Computed values

a-In–Ga–Zn–O with cation ratio In:Ga:Zn = 1:4:1, O atom (bonded to 3 Ga; 3.74 Å from the defect) at interstitial H (charge -1; as a hydroxyl; nearest metals Ga at 2.5 Å, In at 2.7 Å, In at 2.8 Å, In at 3.2 Å and Ga at 3.2 Å); HSE06 on r2SCAN geometries (remark: such values missed their lab check; a learned potential made the glass; metals trap two of the electrons, and in HSE06 such forms are almost never as stable as charge +1); quadrupole coupling C_Q of ¹⁷O: 5.19 MHz